First-principles data

1. MnGaGe (I4/mmm), (100) surface, 7.8 Å film: DFT (r2SCAN) mean density of states in a window of roughly ±0.2 eV centred on EF 0.532 states/eV per atom, highest spin moment of any atom 3.937 μB
2. ordered Hg0.4Zn0.6Se0.4Te0.6 (R3m, rhombohedral), (11-20) slab, film thickness 4.3 Å: hybrid DFT (HSE06) computed electronic band gap 2.49 eV
3. rock-salt tin monoselenide (Fm-3m, cubic), Nb replacing Sn, site fraction 1/16: MACE-MPA-0 (machine-learned potential) ΔE_sub 0.54 eV
4. RhZnYGe2 (I-4m2, tetragonal): r2SCAN+rVV10 mean density of states in a window of roughly ±0.2 eV centred on EF 0.353 states/eV per atom
5. CrMoWC3 (P3m1, trigonal): HSEsol computed electronic band gap 0.00 eV
6. α-cristobalite SiO2 (P41212), Zn substituting for Si, 1 in 8: r2SCAN-L net spin magnetisation per cell 2 μB, highest spin moment of any atom 0.429 μB
7. AgZnPS4 (I-4): WC E_form -0.39 eV per atom
8. Sn3Pd2RhY3 (P-62m, hexagonal): PET-OMat-S (machine-learned potential) cell volume per atom 21.7 Å³/atom
9. Cd5Pb3Sn2Se4Te6 (C2): DFT-PBEsol computed electronic band gap 0.00 eV
10. InPt4 (I4/m, tetragonal), (1 0 0) slab, film thickness 12.5 Å: DFT (r2SCAN) mean density of states in a window of roughly ±0.2 eV centred on EF 0.800 states/eV per atom
11. rubidium lithium molybdate (Cc, monoclinic), Cd replacing Li, site fraction 1/4: DFT (r2SCAN) length of lattice vector a 10.05 Å, b lattice parameter 5.694 Å, lattice parameter c 10.18 Å, mean dopant-site bond length (CN = 4) 2.310 Å, ΔV_atom/V_atom 4.206 %
12. Ba4In2Te3Se5 (P1): DFT-PBEsol (remark: doubtful: the cell and its end members may not have kept one structure) ΔE_mix vs. P21/m Ba2InTe4 and P21/m Ba2InSe4 12.34 meV atom⁻¹